Simulation summary

Al$_{2}$InBP$_{4}$ (space group R3m, #160) was studied in LDA, where its lowest Γ-point phonon frequency excluding acoustic modes (imaginary reported as negative) equals 55.55 cm^-1. A15 V3Si (space group Pm-3n) was studied in LDA, where its lowest Γ-point phonon frequency excluding acoustic modes (imaginary reported as negative) equals 146.1 cm^-1. Within PET-MAD-S 1.6+D3(BJ) (machine-learned potential), GaSc$_{2}$YN$_{4}$ (space group R3m, #160) is found to have a lowest Γ-point phonon frequency excluding acoustic modes (imaginary reported as negative) of 94.64 cm^-1. Within EAM (force field), fluorite-type Al2Cu (space group Fm-3m) is found to have a lowest Γ-point phonon frequency excluding acoustic modes (imaginary reported as negative) of 223.3 cm^-1. Within PBE, LaLuO3 (space group P3m1) (at 16 GPa) is found to have a lowest Γ-point phonon frequency excluding acoustic modes (imaginary reported as negative) of 113.2 cm^-1 and an average high-frequency dielectric constant of 4.641. Cd3S2Se (space group P3m1) (-3% biaxial strain in the (0001) plane) was studied in PBE, where its lowest Γ-point phonon frequency excluding acoustic modes (imaginary reported as negative) equals 33.86 cm^-1. Cs$_{3}$Cl$_{2}$Br (space group P$\bar{3}$m1, #164) was studied in PBE, where its lowest Γ-point phonon frequency excluding acoustic modes (imaginary reported as negative) equals 47.23 cm^-1, its average high-frequency dielectric constant equals 2.797, its directionally averaged long-wavelength refractive index equals 1.673 and its optical anisotropy Δn (n$_{e}$ − n$_{o}$) equals 0.000. Within LDA, cobaltous fluoride (space group P4$_{2}$/mnm, #136) is found to have a lowest Γ-point phonon frequency excluding acoustic modes (imaginary reported as negative) of 42.84 cm^-1.